DFT results

According to mBEEF, orthorhombic H2IKS [Pmma] has an E_form of -0.80 eV/atom. At the BLYP level, monoclinic barium strontium platinum oxide (BaSrPtO3) [C2/m] (remark: doubtful: it includes the strain energy of another functional's geometry) shows an E_form of -2.29 eV/atom. At the DFT-r2SCAN level, RbTlHfF6 [P312] shows an E_form of -3.39 eV/atom. At the DFT-HSE06 level, monoclinic Ba2Pd2SeTe [C2/m] shows an E_form of -1.48 eV/atom.